the surface reaction CH₃C(CH₂)(CH₃)NH₂_ads → CH₃C(CH)(CH₃)NH₂_ads + H_ads on single-crystal Ru(0001) was studied in r²SCAN+rVV10//rev-vdW-DF2 (remark: the same calculation in rev-vdW-DF2 missed its lab check), where its activation barrier from the adsorbed reactant equals 0.36 eV.
Within optB88-vdW//rev-vdW-DF2, the surface reaction C₂H₆_ads → C₂H₅_ads + H_ads on single-crystal Mo(321) (remark: the same calculation in rev-vdW-DF2 missed its lab check) is found to have an activation barrier from the adsorbed reactant of 0.59 eV and an energy of the transition state relative to the gas-phase reactant of 0.19 eV.
the surface reaction SiF(CH₃)₃_ads → Si(CH₃)₃_ads + F_ads on single-crystal Ir(111) was studied in rev-vdW-DF2 (remark: this method missed its lab check), where its activation barrier from the adsorbed reactant equals 1.17 eV and its energy of the transition state relative to the gas-phase reactant equals 0.75 eV.
CHC(O)O* → CO₂* + CH* on Rh(111) was studied in RPBE//rev-vdW-DF2, where its activation barrier from the adsorbed reactant equals 0.46 eV.